{"compound": "Ni2Co3Pd5", "space_group": "No. 65", "method": "EAM (force field)", "bulk modulus [GPa]": 176}
{"compound": "ZnHgS2", "space_group": "No. 186", "method": "PET-MAD-S 1.6 (machine-learned potential)", "bulk modulus [GPa]": 63}
{"compound": "InSc2Y3P6", "space_group": "No. 156", "method": "DFT (r2SCAN)", "bulk modulus [GPa]": 93}
{"compound": "Nb2LiKO6", "space_group": "No. 146", "method": "MACE-MPA-0 (machine-learned potential)", "bulk modulus [GPa]": 50}
{"compound": "wurtzite gallium arsenide", "method": "PET-MAD-S 1.6 (machine-learned potential)", "bulk modulus [GPa]": 63, "observed": "GaAs (F-43m): bulk modulus 75.5 GPa"}
{"compound": "MoSiO4", "space_group": "Cmmm", "method": "SevenNet-0 (machine-learned potential)", "bulk modulus [GPa]": 234}
{"compound": "SnGeSi2O8", "space_group": "No. 12", "method": "rigid-ion Morse (force field)", "bulk modulus [GPa]": 279}
{"compound": "GaAlAsSb", "space_group": "R3m", "method": "PET-OMat-S+D3(BJ) (machine-learned potential)", "bulk modulus [GPa]": 59}